Computed values

Compound; Symmetry; System; Functional; Order–disorder transition temperature from an MLIP-based cluster expansion [K]; Temperature of complete disorder from a cluster expansion fitted to a machine-learned potential [K]; Proportion of antisites at 1000 K predicted by a cluster expansion of machine learning interatomic potential energies [%]; Cluster-expansion ordering energy based on a machine-learned interatomic potential [meV/atom]
Mo2Ni3P; R-3m; pair: Ni P; PET-OMATPES, in a cluster expansion on structures that the potential relaxed and DFT didn't; 1600; 1790; 0.1; 107